Simulation summary

crystal	space group	case	functional	remark	result
TaNbC2	No. 187	-	r²SCAN	-	density of states within about 0.2 eV of the Fermi level 0.407 states/eV per atom; mean Fermi velocity 6.576 10⁵ m/s
Fe2SeTe	P-6m2	-	LDA	-	density of states within about 0.2 eV of the Fermi level 1.062 states/eV per atom; spin polarisation near the Fermi level -53.33 %; largest spin moment on one atom 2.492 μB
HfZrH4	No. 12	(010) surface plane, 3.5 Å thick film	GGA-PBEsol	-	density of states within about 0.2 eV of the Fermi level 0.462 states/eV per atom
Sr2AgO4	No. 139	(001) surface plane, 18.7 Å thick film	LDA	doubtful	density of states within about 0.2 eV of the Fermi level 0.182 states/eV per atom
Janus PtSSe	-	atomically thin sheet, 5 ML	GGA-PBEsol	doubtful	density of states within about 0.2 eV of the Fermi level 0.168 states/eV per atom
Zr2Au	I4/mmm	(100) surface, 6.6 Å film	GGA-PBE	-	density of states within about 0.2 eV of the Fermi level 1.240 states/eV per atom
Ga2NP	R3m	-	LDA	-	density of states within about 0.2 eV of the Fermi level 0.078 states/eV per atom
MoSeTe	No. 11	atomically thin sheet, 1 ML	GGA-PBE	-	density of states within about 0.2 eV of the Fermi level 0.329 states/eV per atom